DFT results

IrRu₃Hf₄ in I4/mmm | r²SCAN | occupation n_5d per Hf atom 2.9 | occupied Hf 5d band centre relative to E_F -3.52 eV | occupation n_4d per Ru atom 7.4 | occupied Ru 4d band centre relative to E_F -3.17 eV | occupation n_5d per Ir atom 7.9 | occupied Ir 5d band centre relative to E_F -4.05 eV
Al₂PtBa in R3̄m | r²SCAN | CIE 1976 lightness 75 | CIELAB red-green coordinate a* -3 | CIELAB yellow-blue coordinate b* 16 | chroma C* 16